We ran r²SCAN on Cs2AlP3O10 in #14 (at 600 K) and found that its single-grain lattice thermal conductivity κ_l (a axis, 100 nm grain) is 0.52 W/mK, its lattice contribution to the thermal conductivity along b within one grain of size 100 nm is 0.62 W/mK and its κ_L along c in a single 100 nm grain is 0.78 W/mK.
We ran r2SCAN+U on delafossite CuFeO2 in R-3m (at 600 K) and found that its single-grain lattice thermal conductivity κ_l (a axis, 100 nm grain) is 4.8 W/mK, its lattice contribution to the thermal conductivity along b within one grain of size 100 nm is 4.8 W/mK and its κ_L along c in a single 100 nm grain is 9.1 W/mK.